| Formula | Symmetry | Case | Functional | Remark | Net moment [μB per atom] | experiment |
|---|---|---|---|---|---|---|
| Zr2FeHg | P4/mmm | - | LDA | - | 0.09 | - |
| Ba2CrNbS4O2 | I4/mmm | - | LDA | not the ground state | 0.28 | - |
| Mg2TiAl | F222 | - | SCAN | doubtful: the run may have ended in a false, metastable or unconverged electronic or spin state | 0.00 | - |
| SmCu2Ge2 | I4/mmm | - | GGA-PBEsol | not the ground state | 1.14 | - |
| Hf3VCN3 | Pmmm | on the lattice of Hf3TiCN3 | SCAN+rVV10 | doubtful: the run may have ended in a false, metastable or unconverged electronic or spin state | 0.01 | - |
| MnFeTe2 | P-4m2 | - | N12-SX | - | 1.21 | - |
| HfVS2Te2 | P-6m2 | in the HfMoS2Te2 lattice | HSE | - | 0.17 | - |
| Cu3Au-type Mn3Ge | - | -2% (001) biaxial strain | HSEsol | - | 3.12 | unstrained Mn3Ge (D0_22, I4/mmm): saturation moment per atom = 0.23 μB (298 K, composition Mn3.4Ge) |
| MnRh | Pm-3m | +1.6% biaxial strain in the (110) plane | PBEsol+SOC | - | 2.05 | - |
| FrRuF6 | R-3 | - | HSE12 | - | 0.38 | - |
| NiO | R-3m | - | SCAN+rVV10 | - | 0.00 | - |
| EuLa2Ga3 | P4/mmm | - | WC | - | 1.14 | - |
| V6PdSb | Pm-3 | - | r²SCAN | doubtful: two programs disagree under PBEsol | 0.41 | - |
| CsCl-type CoSi | - | - | r2SCAN+SOC | - | 0.46 | - |
| Ba2LaRuO6 | P-1 | at a pressure of 8 GPa | r2SCAN+D3(BJ)-ATM | not the ground state | 0.30 | - |
| NaLi2MoF6 | R-3 | uniaxial strain ∥ [0001]: +1.5% | LDA | - | 0.30 | - |
| CsNaMoCl6 | P312 | -1.2% (0001) biaxial strain | GGA-PBEsol | - | 0.22 | - |
| CaInVF6 | P312 | -1.5% uniaxial strain along [0001] | r²SCAN | - | 0.22 | - |
| Ni2AuAg3 | P4/mmm | - | r²SCAN | - | 0.12 | - |
| FeRuIr6 | Cmmm | - | HSE | not the ground state | 0.55 | - |
| ZrSc2Fe3Pt6 | C2/m | - | LDA | - | 0.62 | - |
| NbMoSi4C6 | P3m1 | - | HSE | - | 0.07 | - |
| In2MnZnF6 | Fm-3m | -2% (110) biaxial strain | r²SCAN | - | 0.50 | - |
| Fe4Al3 | I4/mmm | [001] axis strained by +4.5%, remaining dimensions unchanged | r²SCAN | - | 1.37 | - |